First-principles data

DFT (r2SCAN) predicts that hafnium diantimonide (HfSb2) (space group P4/nmm) has a (ρλ)_c of 48.26 10⁻¹⁶ Ω m².
MACE-MPA-0 (machine-learned potential) predicts that the magnesium cadmium zinc sulfide MgCd2ZnS4 (space group Pm) has a GH of 18.93 GPa, a Young's modulus (Voigt–Reuss–Hill average) of 50.89 GPa, a largest normal-mode wavenumber at the simulation cell's Brillouin-zone center of 328.4 cm^-1, a Poisson's ratio νH in the Hill approximation of 0.344, a longitudinal wave speed cL in a polycrystal of 4.547 km s⁻¹ and a vt (polycrystal) of 2.216 km s⁻¹.